Relaxed structures from a DFT study of these cases:
- C on O's site with added H near the interface of amorphous Al2O3 on amorphous InGaZnO4
- C on O's site near the interface of amorphous Al2O3 on amorphous InGaZnO4

They can include metastable forms and reference structures, such as a clean host or a free molecule. Learned potentials proposed many of the starting structures, and made any amorphous part.

A periodic cell (Al52CGa20In20O157Zn20), relaxed in r2SCAN:
270
Lattice="11 0 0 0 11 0 0 0 25.6374" pbc="T T T"
Ga 8.403 3.641 0.31
O 7.46 9.308 0.344
O 0.137 9.99 0.272
In 2.602 3.981 0.523
Zn 6.932 0.151 0.723
Zn 3.537 0.551 0.672
O 8.937 5.297 1.033
In 10.895 6.122 1.099
In 3.33 7.515 1.12
O 1.261 7.752 1.108
In 9.335 9.043 1.109
O 5.907 3.3 1.177
Ga 5.529 5.255 1.154
O 3.108 2.22 1.658
O 9.159 2.629 1.652
Zn 0.064 2.892 1.707
O 3.702 5.36 1.664
O 3.272 9.877 1.669
O 0.449 0.962 1.781
Zn 1.4 9.794 1.825
O 0.875 4.535 2.198
O 5.791 0.314 2.372
O 8.748 10.61 2.466
Ga 5.781 2.15 2.562
O 9.617 7.494 2.559
O 6.364 5.653 2.874
Zn 8.411 5.781 2.896
O 4.354 7.76 2.974
Ga 10.323 0.324 3.086
Ga 2.838 2.049 3.457
Zn 8.85 2.894 3.538
O 0.349 9.74 3.498
In 4.263 9.936 3.506
O 1.115 6.775 3.714
O 7.146 2.118 3.814
O 4.59 2.723 3.89
Zn 4.949 4.74 3.974
Ga 1.346 4.925 3.973
Ga 10.74 7.969 3.967
O 2.9 0.414 4.246
O 9.307 4.595 4.242
Zn 2.955 7.14 4.242
In 7.361 10.958 4.163
O 1.598 3.046 4.326
In 6.048 7.37 4.306
O 10.082 1.483 4.494
O 6.005 9.427 4.493
O 3.192 5.222 4.626
Zn 1.577 10.175 5.02
O 7.913 6.951 5.067
O 2.981 8.854 5.093
Ga 5.708 2.471 5.502
O 6.158 4.28 5.522
O 8.75 10.096 5.505
Zn 0.126 2.971 5.657
O 10.647 8.139 5.768
O 0.822 4.93 5.896
O 6.58 0.944 5.958
In 8.269 5.038 5.968
O 5.03 6.853 6.106
In 2.771 4.099 6.425
In 9.773 0.566 6.509
O 4.137 2.384 6.592
In 8.672 8.272 6.626
Zn 0.277 6.558 6.744
O 0.824 10.758 6.721
In 3.861 8.32 6.932
Zn 2.748 0.952 7.048
O 9.724 2.65 7.032
O 1.49 2.545 7.167
O 4.138 10.418 7.3
Zn 5.639 5.416 7.353
O 9.404 6.32 7.412
O 1.738 7.705 7.604
In 6.344 10.847 7.675
O 7.418 4.444 7.788
O 7.026 8.84 7.815
Ga 0.8 9.313 7.898
O 3.993 4.545 8.069
O 8.424 0.433 8.16
In 8.07 2.57 8.513
Ga 4.393 2.725 8.558
O 10.101 9.055 8.617
O 6.059 1.895 8.654
In 0.227 3.061 8.79
Zn 8.518 5.528 9.031
O 4.178 8.343 9.04
O 3.305 1.184 9.094
O 5.923 6.131 9.245
Ga 3.856 10.24 9.21
O 1.938 9.778 9.346
O 10.924 1.122 9.515
O 9.423 3.821 9.65
Zn 2.241 7.619 9.58
In 6.288 8.162 9.66
O 5.668 10.409 9.822
O 1.675 3.908 10
In 9.336 10.947 10.021
Zn 1.629 0.545 10.089
Ga 9.972 7.909 10.132
O 8.304 7.076 10.231
Ga 4.669 5.29 10.285
O 4.523 3.42 10.386
O 0.477 6.933 10.375
Zn 6.086 1.289 10.562
O 8.04 1.527 10.592
O 3.189 6.408 10.744
Ga 2.862 3.018 11.189
O 9.743 9.371 11.306
In 1.186 5.331 11.597
O 2.17 1.403 11.683
In 9.184 2.859 11.719
O 3.387 9.345 11.807
O 5.428 5.917 11.983
Zn 7.515 6.275 11.96
Ga 4.223 7.496 11.955
O 5.898 8.476 11.953
O 5.203 1.216 12.245
O 10.96 3.663 12.257
O 8.114 4.535 12.399
Zn 5.006 10.318 12.365
O 2.818 4.241 12.537
O 10.103 1.051 12.739
Ga 0.925 1.263 13.016
Ga 9.791 8.938 13.11
O 8.302 7.739 13.22
Ga 2.289 9.103 13.297
Zn 4.354 4.894 13.403
O 0.543 8.272 13.41
O 3.263 7.341 13.493
O 0.566 5.612 13.638
Ga 5.918 2.031 13.69
O 7.773 2.175 13.765
Ga 6.69 8.428 13.765
O 1.535 10.745 13.874
O 5.864 3.839 14.02
Al 0.062 3.985 14.051
Al 7.75 4.05 14.055
O 6.247 10.18 14.061
O 0.985 2.496 14.331
Al 0.646 6.982 14.645
O 9.489 9.925 14.613
In 9.306 1.06 14.772
O 9.438 3.792 14.839
O 7.47 5.565 15.043
O 3.122 9.227 15.087
O 5.733 7.594 15.218
O 4.124 5.686 15.337
Al 3.649 7.499 15.311
O 5.312 1.439 15.379
O 10.216 7.233 15.627
Al 1.948 10.436 15.605
O 1.98 6.772 15.734
Al 6.182 10.918 15.665
O 3.07 3.391 15.837
Al 5.824 5.665 15.817
Al 8.654 6.478 16.044
Al 1.407 2.509 16.075
O 0.669 4.258 16.082
Al 2.453 5.044 16.08
Al 9.831 8.969 16.093
O 7.822 0.304 16.218
O 2.246 0.98 16.303
O 0.491 9.652 16.345
Al 4.593 2.748 16.413
O 8.18 8.226 16.352
O 10.535 1.862 16.466
Al 9.827 3.567 16.665
O 5.742 4.083 16.781
O 5.533 9.741 16.799
Al 6.508 8.198 16.921
O 8.076 2.808 17.241
O 8.938 5.138 17.2
O 3.963 7.65 17.302
O 6.641 6.367 17.371
Al 7.28 4.324 17.624
O 2.746 10.15 17.715
Al 7.9 1.151 17.766
O 4.281 1.92 17.932
O 2.526 5.207 17.856
Al 4.201 9.292 17.859
Al 1 9.561 18.049
Al 2.628 1.031 18.132
O 1.542 2.562 18.06
Al 2.741 6.865 18.352
O 10.323 3.495 18.506
O 10.17 9.072 18.493
O 6.483 0.551 18.65
Al 10.893 1.775 18.646
O 1.364 7.929 18.56
O 9.328 0.805 18.742
Al 1.183 4.285 18.656
O 6.74 8.49 18.702
O 0.875 0.173 18.819
O 0.133 5.712 18.947
Al 7.196 6.778 19.146
Al 9.457 5.016 19.233
O 7.463 4.729 19.344
O 8.939 6.811 19.328
Al 10.687 7.415 19.263
Al 5.108 1.53 19.468
Al 9.487 10.283 19.618
O 4.548 9.335 19.655
Al 6.382 9.957 19.775
O 3.294 0.886 19.904
O 3.442 6.752 19.979
O 1.975 4.209 20.342
O 0.489 1.89 20.446
O 5.935 6.393 20.354
O 5.924 2.834 20.483
O 7.999 10.167 20.481
Al 1.032 0.16 20.692
Al 6.174 4.651 20.822
Al 4.831 7.76 20.794
O 5.551 0.361 20.864
O 2.13 9.68 20.896
Al 3.784 10.499 20.945
O 9.756 4.658 20.968
O 0.07 7.449 20.995
O 10.482 10.348 21.026
Al 2.965 5.485 21.112
O 6.194 8.789 21.443
Al 1.375 2.96 21.465
Al 6.58 1.65 21.807
O 4.407 4.681 21.819
Al 0.061 5.72 21.799
Al 1.615 8.116 21.787
Al 7.587 9.616 22.109
O 8.224 2.331 22.244
O 1.789 6.266 22.157
O 3.663 8.038 22.173
O 7.196 4.903 22.305
Al 8.847 4.141 22.411
O 1.052 0.406 22.503
O 2.748 2.412 22.518
O 0.544 3.959 22.614
Al 10.594 10.258 22.818
O 3.883 10.865 22.777
O 9.056 9.127 22.949
O 7.006 0.1 22.972
Al 4.164 3.353 22.983
O 5.571 2.284 23.139
O 9.882 5.896 23.133
O 0.605 8.775 23.243
Al 2.488 0.811 23.322
Al 9.412 7.5 23.656
Al 5.389 10.892 23.751
Al 8.707 1.671 23.854
Al 6.776 5.618 23.924
Al 3.91 8.233 23.882
O 7.723 7.153 24.025
O 10.048 0.539 24.115
O 9.416 3.437 24.147
O 5.409 9.155 24.224
Al 0.155 3.935 24.3
O 4.143 3.531 24.737
O 7.012 4.115 24.797
O 4.124 6.775 24.923
O 2.618 8.76 24.863
O 2.117 0.598 24.981
Al 5.847 2.642 25.015
Al 6.601 8.103 25.049
Al 0.888 8.546 25.039
O 7.583 1.718 25.241
O 1.043 5.159 25.2
C 5.533 6.463 25.233
O 10.203 7.702 25.24
O 5.198 0.819 25.262
O 0.591 2.614 25.394
Al 0.412 0.794 25.501

A periodic cell (Al52CGa20In20O157Zn20, charge +1, net moment 1 μB), relaxed in r2SCAN:
270
Lattice="11 0 0 0 11 0 0 0 25.6374" pbc="T T T"
Ga 8.376 3.639 0.316
O 7.466 9.293 0.348
O 0.14 9.992 0.256
In 2.551 3.949 0.509
Zn 6.943 0.159 0.749
Zn 3.546 0.545 0.687
O 8.883 5.308 1.032
In 10.858 6.109 1.095
O 1.206 7.757 1.12
In 9.352 9.038 1.127
O 5.876 3.298 1.192
Ga 5.5 5.223 1.224
In 3.258 7.511 1.161
O 3.654 5.387 1.579
O 3.264 9.842 1.642
O 3.104 2.22 1.655
O 9.144 2.635 1.654
Zn 0.045 2.883 1.723
O 0.43 0.953 1.774
Zn 1.392 9.855 1.831
O 0.86 4.532 2.183
O 5.756 0.306 2.347
O 8.732 10.616 2.445
Ga 5.763 2.134 2.577
O 9.613 7.48 2.565
O 6.342 5.63 2.9
Zn 8.408 5.78 2.93
O 4.36 7.736 2.967
Ga 10.307 0.319 3.096
Ga 2.828 2.046 3.459
O 0.336 9.737 3.491
In 4.258 9.916 3.491
Zn 8.835 2.882 3.551
O 1.14 6.769 3.699
O 7.143 2.082 3.802
O 4.582 2.706 3.905
Ga 1.341 4.916 3.964
Ga 10.758 7.954 3.962
Zn 4.98 4.721 4.069
O 2.874 0.384 4.181
O 9.305 4.58 4.247
In 7.368 10.947 4.184
O 1.564 3.031 4.299
Zn 2.975 7.116 4.276
In 6.05 7.368 4.33
O 10.063 1.473 4.497
O 6.009 9.419 4.466
O 3.193 5.192 4.612
Zn 1.578 10.159 5.022
O 7.915 6.923 5.069
O 2.995 8.847 5.088
Ga 5.681 2.434 5.535
O 8.764 10.088 5.512
O 6.18 4.229 5.557
Zn 0.11 2.97 5.657
O 10.654 8.123 5.757
O 0.821 4.928 5.88
O 6.564 0.913 5.961
In 8.291 5.014 5.994
O 5.008 6.826 6.101
In 2.755 4.092 6.435
In 9.774 0.562 6.533
O 4.104 2.361 6.595
In 8.686 8.262 6.637
O 0.832 10.751 6.72
Zn 0.289 6.553 6.751
In 3.863 8.316 6.944
O 9.696 2.656 7.021
Zn 2.714 0.94 7.088
O 1.464 2.545 7.165
O 4.127 10.411 7.311
Zn 5.642 5.411 7.382
O 9.419 6.308 7.415
O 1.746 7.701 7.6
In 6.34 10.834 7.693
O 7.419 4.457 7.813
O 7.015 8.82 7.802
Ga 0.803 9.307 7.904
O 3.988 4.533 8.057
O 8.417 0.427 8.174
In 8.06 2.571 8.523
O 6.049 1.894 8.643
Ga 4.381 2.722 8.564
O 10.097 9.037 8.595
In 0.222 3.06 8.803
Zn 8.533 5.528 9.047
O 4.178 8.336 9.05
O 3.296 1.18 9.104
Ga 3.852 10.231 9.226
O 5.91 6.128 9.262
O 1.933 9.77 9.353
O 10.922 1.103 9.479
Zn 2.242 7.609 9.584
O 9.424 3.817 9.655
In 6.291 8.158 9.666
O 5.669 10.409 9.824
O 1.681 3.904 9.999
In 9.327 10.964 10.048
Zn 1.617 0.534 10.097
Ga 9.975 7.911 10.125
O 8.304 7.08 10.231
Ga 4.674 5.286 10.317
O 4.524 3.416 10.387
O 0.475 6.928 10.368
Zn 6.072 1.298 10.562
O 8.026 1.543 10.595
O 3.187 6.405 10.757
Ga 2.862 3.011 11.192
O 9.748 9.371 11.299
In 1.194 5.332 11.597
O 2.161 1.4 11.681
In 9.174 2.869 11.728
O 3.39 9.351 11.803
O 5.427 5.92 12.002
Zn 7.516 6.284 11.966
Ga 4.223 7.5 11.962
O 5.9 8.477 11.955
O 5.198 1.221 12.248
O 10.957 3.668 12.254
O 8.11 4.545 12.406
Zn 5.007 10.321 12.372
O 2.822 4.234 12.537
O 10.095 1.053 12.723
Ga 0.916 1.266 13.012
Ga 9.794 8.937 13.104
O 8.305 7.742 13.222
Ga 2.289 9.108 13.291
Zn 4.349 4.89 13.414
O 0.544 8.272 13.404
O 3.257 7.35 13.496
O 0.587 5.609 13.643
Ga 5.918 2.035 13.692
O 7.775 2.181 13.765
Ga 6.692 8.431 13.765
O 1.525 10.746 13.866
O 5.864 3.841 14.031
Al 0.061 3.988 14.044
Al 7.747 4.055 14.061
O 6.248 10.183 14.061
O 0.975 2.496 14.331
Al 0.655 6.986 14.643
O 9.489 9.93 14.604
In 9.305 1.061 14.768
O 9.441 3.802 14.839
O 7.47 5.565 15.055
O 3.12 9.236 15.089
O 5.736 7.598 15.221
O 4.122 5.692 15.337
Al 3.646 7.507 15.312
O 5.314 1.442 15.381
O 10.22 7.236 15.619
Al 1.939 10.442 15.592
O 1.979 6.779 15.745
Al 6.184 10.921 15.663
O 3.069 3.392 15.835
Al 5.821 5.67 15.819
Al 8.662 6.481 16.039
Al 1.408 2.51 16.073
O 0.672 4.258 16.096
Al 2.454 5.048 16.079
Al 9.832 8.971 16.079
O 7.824 0.308 16.22
O 2.244 0.979 16.302
O 0.49 9.655 16.345
Al 4.592 2.752 16.412
O 8.186 8.227 16.356
O 10.537 1.863 16.468
Al 9.834 3.571 16.66
O 5.737 4.089 16.787
O 5.54 9.748 16.804
Al 6.51 8.201 16.918
O 8.079 2.818 17.236
O 8.946 5.146 17.206
O 3.968 7.657 17.301
O 6.64 6.371 17.378
Al 7.28 4.333 17.616
O 2.749 10.157 17.73
Al 7.902 1.161 17.761
O 4.278 1.923 17.934
O 2.535 5.208 17.857
Al 4.203 9.298 17.854
Al 1.003 9.563 18.045
Al 2.629 1.031 18.129
O 1.547 2.56 18.064
Al 2.745 6.869 18.344
O 10.332 3.501 18.502
O 10.178 9.074 18.5
Al 10.896 1.778 18.637
Al 1.188 4.286 18.645
O 1.374 7.936 18.575
O 6.484 0.564 18.656
O 9.329 0.816 18.741
O 6.742 8.495 18.705
O 0.872 0.171 18.824
O 0.147 5.72 18.952
Al 7.206 6.786 19.139
Al 9.467 5.024 19.207
O 7.464 4.729 19.34
O 8.946 6.814 19.327
Al 10.691 7.423 19.261
Al 5.103 1.536 19.465
Al 9.501 10.295 19.61
O 4.557 9.344 19.657
Al 6.389 9.971 19.757
O 3.294 0.888 19.914
O 3.465 6.754 19.969
O 1.981 4.21 20.344
O 0.49 1.888 20.45
O 5.961 6.403 20.371
O 5.923 2.842 20.485
O 8.004 10.185 20.465
Al 1.037 0.161 20.69
Al 6.193 4.654 20.799
Al 4.849 7.768 20.778
O 5.554 0.37 20.877
O 9.77 4.659 20.943
O 2.134 9.677 20.915
Al 3.788 10.498 20.943
O 0.058 7.454 21.002
O 10.486 10.353 21.029
Al 2.98 5.487 21.096
Al 1.378 2.96 21.459
O 6.202 8.805 21.457
Al 6.583 1.664 21.789
O 4.423 4.69 21.823
Al 0.069 5.714 21.774
Al 1.606 8.109 21.777
O 1.796 6.263 22.14
Al 7.601 9.645 22.086
O 8.235 2.323 22.223
O 3.682 8.027 22.166
O 7.236 4.881 22.287
Al 8.884 4.094 22.364
O 1.056 0.399 22.514
O 2.75 2.411 22.521
O 0.516 3.94 22.608
Al 10.597 10.278 22.819
O 3.882 10.842 22.797
O 9.059 9.168 22.947
O 7.04 0.126 22.985
Al 4.167 3.355 22.97
O 5.571 2.272 23.142
O 9.908 5.905 23.123
Al 2.491 0.813 23.328
O 0.578 8.753 23.255
Al 9.495 7.541 23.597
Al 5.407 10.943 23.739
Al 8.678 1.659 23.846
Al 3.935 8.295 23.847
Al 6.918 5.636 23.867
O 7.761 7.191 23.932
O 10.038 0.557 24.119
O 9.376 3.453 24.146
O 5.438 9.179 24.219
Al 0.126 3.949 24.293
O 4.137 3.558 24.725
O 6.94 4.192 24.832
O 4.298 6.83 24.933
Al 6.689 8.157 24.943
O 2.623 8.637 24.873
O 2.119 0.586 24.988
Al 5.812 2.656 25.026
Al 0.872 8.527 25.055
O 7.562 1.77 25.243
O 1.02 5.173 25.187
O 10.176 7.702 25.238
O 5.197 0.831 25.266
C 5.571 6.463 25.278
O 0.588 2.625 25.388
Al 0.406 0.8 25.493

A periodic cell (Al52CGa20In20O157Zn20, charge +1, net moment 1 μB), relaxed in r2SCAN:
270
Lattice="11 0 0 0 11 0 0 0 25.6374" pbc="T T T"
C 5.452 6.769 0.038
O 0.245 9.929 0.24
Ga 8.317 3.717 0.281
O 7.557 9.458 0.343
In 2.521 3.9 0.507
Zn 6.895 0.266 0.656
Zn 3.63 0.514 0.702
O 8.903 5.339 1.026
In 10.898 6.109 1.142
O 1.295 7.729 1.135
In 9.424 9.078 1.149
O 5.879 3.292 1.187
Ga 5.503 5.187 1.246
In 3.406 7.484 1.173
O 3.105 2.195 1.632
O 9.063 2.658 1.602
O 3.634 5.345 1.554
O 3.324 9.748 1.575
Zn 10.963 2.851 1.679
O 0.423 0.94 1.751
Zn 1.457 9.732 1.836
O 5.588 0.345 2.136
O 0.838 4.46 2.201
Ga 5.778 2.105 2.567
O 9.672 7.477 2.566
O 8.849 10.53 2.611
O 6.356 5.61 2.919
Zn 8.422 5.753 2.907
O 4.425 7.718 3.041
Ga 10.427 0.297 3.16
Ga 2.882 2.01 3.433
In 4.381 9.909 3.42
Zn 8.819 2.828 3.521
O 0.447 9.701 3.518
O 1.184 6.718 3.695
O 7.14 1.955 3.801
O 4.62 2.692 3.903
Ga 1.361 4.857 3.962
Ga 10.82 7.922 3.97
O 2.956 0.326 4.103
Zn 5.019 4.715 4.119
O 9.254 4.539 4.222
O 1.664 2.977 4.348
Zn 3.005 7.103 4.307
In 6.129 7.395 4.345
O 6.181 9.467 4.352
In 7.629 10.944 4.409
O 10.061 1.496 4.474
O 3.214 5.174 4.619
Zn 1.701 10.123 5.011
O 7.982 6.945 5.101
O 3.117 8.824 5.13
Ga 5.721 2.361 5.528
Zn 0.088 2.805 5.625
O 6.216 4.159 5.571
O 0.784 4.816 5.845
O 10.746 8.063 5.767
O 8.939 10.142 5.819
In 8.295 5.004 5.98
O 6.678 0.919 6.082
O 5.109 6.782 6.105
In 2.742 3.969 6.355
O 4.115 2.26 6.558
Zn 0.337 6.454 6.718
In 8.78 8.223 6.716
O 1.004 10.664 6.748
In 3.976 8.258 6.975
In 9.954 0.429 7.081
Zn 2.759 0.843 7.09
O 9.711 2.55 7.112
O 1.461 2.458 7.157
Zn 5.648 5.339 7.389
O 9.472 6.237 7.407
O 4.225 10.347 7.378
O 1.861 7.55 7.581
O 7.446 4.447 7.818
O 7.021 8.775 7.815
Ga 0.913 9.141 7.826
In 6.392 10.81 7.803
O 3.965 4.466 7.988
O 8.377 0.371 8.505
In 8.032 2.563 8.546
Ga 4.348 2.684 8.518
O 10.188 8.912 8.456
O 6.02 1.89 8.65
In 0.229 3.061 8.766
Zn 8.56 5.53 9.037
O 3.29 1.14 9.092
O 4.224 8.272 9.099
O 10.874 0.996 9.271
O 5.915 6.061 9.282
O 1.961 9.685 9.331
Ga 3.869 10.164 9.279
Zn 2.262 7.531 9.578
O 9.458 3.838 9.655
In 6.325 8.104 9.667
Zn 1.58 0.487 9.964
O 1.652 3.897 9.999
O 5.642 10.41 9.951
Ga 9.996 7.95 10.066
O 8.324 7.092 10.214
O 4.498 3.379 10.373
Ga 4.685 5.245 10.351
O 0.473 6.931 10.375
In 9.322 0.226 10.481
Zn 5.965 1.421 10.576
O 7.899 1.776 10.691
O 3.179 6.347 10.783
Ga 2.832 2.983 11.169
O 9.751 9.367 11.277
O 2.077 1.371 11.572
In 1.198 5.333 11.604
In 9.144 3.076 11.705
O 3.418 9.328 11.776
O 5.407 5.888 12.027
Zn 7.491 6.374 11.973
Ga 4.223 7.476 11.967
O 5.928 8.418 11.977
Zn 5.08 10.304 12.247
O 5.149 1.224 12.279
O 10.974 3.658 12.289
O 10.064 1.015 12.444
O 8.105 4.667 12.468
O 2.796 4.164 12.558
Ga 0.866 1.245 12.919
Ga 9.81 8.928 13.08
O 8.313 7.774 13.248
Ga 2.302 9.121 13.26
Zn 4.332 4.841 13.423
O 0.552 8.282 13.391
O 3.239 7.361 13.492
O 0.571 5.618 13.634
Ga 5.943 2.014 13.688
O 7.809 2.202 13.755
Ga 6.694 8.456 13.793
O 1.502 10.754 13.812
O 5.869 3.819 14.027
O 6.278 10.214 14.05
Al 0.051 3.999 14.087
Al 7.723 4.09 14.087
O 0.77 2.366 14.337
O 9.518 10 14.545
Al 0.648 7 14.628
In 9.32 1.114 14.773
O 9.409 3.826 14.857
O 7.442 5.601 15.066
O 3.087 9.254 15.074
O 5.717 7.625 15.227
O 4.109 5.703 15.32
Al 3.624 7.526 15.303
O 5.338 1.459 15.386
O 10.204 7.278 15.588
Al 1.903 10.463 15.553
O 1.964 6.785 15.738
Al 6.199 10.939 15.662
O 3.048 3.385 15.768
Al 5.8 5.724 15.834
O 0.669 4.253 15.992
Al 2.444 5.047 16.047
Al 8.65 6.518 16.029
Al 9.816 9.021 16.027
Al 1.374 2.503 16.055
O 7.845 0.325 16.217
O 2.219 0.988 16.28
O 8.173 8.278 16.322
O 0.458 9.7 16.338
Al 4.587 2.779 16.38
O 10.5 1.884 16.511
Al 9.79 3.589 16.675
O 5.717 4.131 16.781
O 5.528 9.771 16.791
Al 6.507 8.239 16.923
O 8.057 2.848 17.237
O 8.937 5.182 17.196
O 3.947 7.679 17.277
O 6.641 6.414 17.376
Al 7.264 4.371 17.611
O 2.73 10.188 17.727
Al 7.902 1.184 17.762
O 2.506 5.209 17.823
Al 4.18 9.325 17.833
O 4.269 1.956 17.899
O 1.532 2.59 18.036
Al 0.982 9.604 18.045
Al 2.622 1.06 18.115
Al 2.71 6.881 18.302
O 10.327 3.542 18.494
O 1.359 7.966 18.537
O 10.18 9.117 18.535
O 6.476 0.581 18.629
Al 10.88 1.807 18.635
Al 1.179 4.307 18.666
O 6.747 8.532 18.701
O 0.855 0.21 18.832
O 9.31 0.852 18.769
O 0.147 5.757 18.942
Al 7.212 6.822 19.137
Al 9.466 5.068 19.209
O 7.466 4.772 19.327
O 8.95 6.855 19.323
Al 10.698 7.465 19.269
Al 5.099 1.565 19.435
O 4.552 9.374 19.632
Al 9.494 10.327 19.639
Al 6.386 10.009 19.757
O 3.31 0.935 19.877
O 3.438 6.765 19.921
O 1.957 4.23 20.346
O 5.938 6.427 20.328
O 0.467 1.93 20.443
O 5.929 2.87 20.436
O 7.996 10.198 20.48
Al 0.998 0.201 20.71
Al 4.836 7.797 20.708
Al 6.166 4.676 20.76
O 5.561 0.401 20.851
O 9.761 4.713 20.94
O 2.119 9.736 20.891
Al 3.771 10.544 20.91
O 0.081 7.507 21.007
Al 2.951 5.522 21.074
O 10.46 10.378 21.074
Al 1.329 3.002 21.477
O 6.193 8.808 21.452
Al 6.588 1.708 21.772
O 4.4 4.721 21.779
Al 0.03 5.792 21.801
Al 1.641 8.159 21.788
O 1.783 6.286 22.149
O 3.675 8.05 22.087
Al 7.597 9.642 22.101
O 8.238 2.38 22.227
O 7.191 4.93 22.255
Al 8.868 4.19 22.384
O 1.026 0.47 22.524
O 2.71 2.461 22.526
O 0.459 3.989 22.622
O 3.866 10.908 22.728
Al 4.137 3.4 22.945
Al 10.613 10.262 22.863
O 7.023 0.145 22.962
O 9.046 9.1 22.98
O 5.576 2.38 23.086
O 9.769 5.944 23.091
Al 2.485 0.844 23.321
O 0.742 8.855 23.283
Al 9.293 7.488 23.739
Al 4.126 8.035 23.743
Al 5.372 10.932 23.674
Al 8.693 1.695 23.839
Al 6.694 5.677 23.773
O 7.574 7.185 24.146
O 10.017 0.538 24.154
O 9.352 3.494 24.173
O 5.404 9.208 24.2
Al 0.117 3.912 24.315
O 5.088 6.492 24.262
O 4.101 3.578 24.706
O 2.779 8.083 24.804
O 6.82 4.33 24.861
O 2.171 0.517 24.983
Al 5.778 2.7 24.976
Al 0.984 8.416 25.033
O 5.178 0.879 25.153
O 7.525 1.861 25.183
O 0.984 5.145 25.207
O 10.217 7.685 25.238
Al 6.591 8.306 25.152
O 0.617 2.576 25.36
Al 0.459 0.745 25.504
